{"compound": "Ti3N2O3", "space_group": "Cm", "system": "-1% biaxial strain in the (010) plane", "method": "DFT-r2SCAN", "effective mass of electrons [m₀]": 0.96}
{"compound": "Mo3WS2Se6", "space_group": "Cm", "method": "r2SCAN+D3(BJ)", "remark": "doubtful", "effective mass of electrons [m₀]": 0.60}
{"compound": "diamond (C)", "system": "biaxially strained by -3% in the (001) plane", "measured": "unstrained C (diamond, Fd-3m): electron mass = 0.386 m_e (single crystal, conductivity, time-resolved cyclotron resonance)", "method": "DFT-PBEsol", "effective mass of electrons [m₀]": 0.39}
{"compound": "BiSbAs2O10", "space_group": "P-1", "system": "biaxially strained by -1% in the (100) plane", "method": "WC", "effective mass of electrons [m₀]": 0.70}
{"compound": "Ge2SiN4", "space_group": "I-42d", "system": "biaxially strained by +2% in the (001) plane", "method": "DFT (LDA)", "effective mass of electrons [m₀]": 0.33}
{"compound": "TaAlO4", "space_group": "C2/m", "system": "-0.5% [010] uniaxial strain", "method": "DFT-PBE", "remark": "doubtful", "effective mass of electrons [m₀]": 1.30}
{"compound": "rocksalt NaBr", "system": "external pressure of 3 GPa", "method": "RPBE", "effective mass of electrons [m₀]": 0.33}
{"compound": "ordered Ga0.75Al0.25As", "space_group": "Pm", "system": "biaxially strained by -1% in the (001) plane", "method": "DFT-PBEsol", "effective mass of electrons [m₀]": 0.05}
{"compound": "Hf2GeSiO8", "space_group": "Cmm2", "system": "+3.6% [001]/[100] shear strain", "method": "DFT-PBEsol", "effective mass of electrons [m₀]": 0.59}
{"compound": "tetragonal Cu2S", "system": "+1% [110] uniaxial strain, lateral dimensions fixed", "method": "r2SCAN+D3(BJ)-ATM", "effective mass of electrons [m₀]": 0.29}
{"compound": "WSSe", "space_group": "Cm", "system": "-0.8% biaxial strain in the (100) plane", "method": "GFN1-xTB (tight binding)", "remark": "doubtful", "effective mass of electrons [m₀]": 0.61}
{"compound": "WMoO6", "space_group": "P21/m", "method": "rev-vdW-DF2", "effective mass of electrons [m₀]": 0.51}
{"compound": "Ga5InN6", "space_group": "R3", "method": "PBEsol+D3", "effective mass of electrons [m₀]": 0.14}
{"compound": "ordered WSe1.5Te0.5", "space_group": "Pmn21", "method": "PBE+D3(BJ)", "remark": "doubtful", "effective mass of electrons [m₀]": 0.42}
{"compound": "Al4Ga4P7As", "space_group": "P3m1", "system": "+1% [0001] uniaxial strain, lateral dimensions fixed", "method": "GLLB-SC", "effective mass of electrons [m₀]": 0.33}
{"compound": "AgLiH2", "space_group": "Pmn21", "method": "DFT-PBE", "effective mass of electrons [m₀]": 0.59}
{"compound": "Zn5MgO6", "space_group": "C222", "system": "-3% [001] uniaxial strain", "method": "r2SCAN+rVV10", "effective mass of electrons [m₀]": 0.22}
{"compound": "VPO5", "space_group": "C2/c", "method": "LAK", "effective mass of electrons [m₀]": 1.05}
{"compound": "Hf3SrBa2O9", "space_group": "P4/mmm", "method": "DFT-PBE", "effective mass of electrons [m₀]": 0.48}
{"compound": "GaIn3Se3S", "system": "two-dimensional crystal, strained +2.4% along both in-plane axes", "method": "DFT-PBE", "effective mass of electrons [m₀]": 0.17}
{"compound": "ordered Sn0.75Si0.25C", "space_group": "P-43m", "method": "DFT-PBEsol", "effective mass of electrons [m₀]": 0.55}
{"compound": "VAlO4", "space_group": "P63mc", "method": "DFT-PBEsol", "effective mass of electrons [m₀]": 2.86}
{"compound": "alpha-quartz SiO2", "space_group": "P3221", "system": "+1% (0001) biaxial strain, out-of-plane dimension fixed", "measured": "SiO2 (amorphous): electron mass = 0.5 m_e (film, tunnelling effective mass, thermally grown thin oxide, Fowler-Nordheim tunnelling)", "method": "DFT (LDA)", "effective mass of electrons [m₀]": 0.50}
{"compound": "SnZn2GeO6", "space_group": "R3", "system": "biaxially strained by +0.75% in the (10-10) plane", "method": "DFT-PBEsol", "effective mass of electrons [m₀]": 0.20}
{"compound": "TeF4", "space_group": "P212121", "system": "+3% [001]/[010] shear strain", "method": "PBEsol+D3(BJ)", "effective mass of electrons [m₀]": 1.14}
{"compound": "RbP2BiSe6", "space_group": "P21", "method": "PBE+D4", "remark": "doubtful", "effective mass of electrons [m₀]": 1.00}
{"compound": "brownmillerite-type In2Sr2O5", "system": "+1.6% [100] uniaxial strain", "method": "DFT-r2SCAN", "effective mass of electrons [m₀]": 0.32}
{"compound": "defect chalcopyrite Ga2CdTe4", "system": "biaxially strained by +2% in the (100) plane", "method": "DFT-PBEsol", "effective mass of electrons [m₀]": 0.10}
{"compound": "Al5P2As3", "space_group": "R3m", "method": "RPBE", "effective mass of electrons [m₀]": 0.34}
{"compound": "CsInCl2", "space_group": "Cmcm", "method": "optB88-vdW", "effective mass of electrons [m₀]": 0.87}
{"compound": "alpha-MgSO4", "method": "rev-vdW-DF2", "effective mass of electrons [m₀]": 0.49}
{"compound": "ordered Hf0.25Zr0.75O2", "space_group": "P1", "method": "TPSS", "effective mass of electrons [m₀]": 1.47}